Calculated properties

Q: What does detailed balance with unit sticking on r2SCAN+rVV10//rev-vdW-DF2 give for HCHO adsorbed on the Al-terminated NiAl(100) surface (remark: the same calculation in rev-vdW-DF2 missed its lab check on binding energies)?
A: The base-10 logarithm of the desorption rate constant in s⁻¹ at 200 °C is -13.4, the base-10 logarithm of the desorption rate constant in s⁻¹ at 300 °C is -8.0 and the base-10 logarithm of the desorption rate constant in s⁻¹ at 400 °C is -4.3.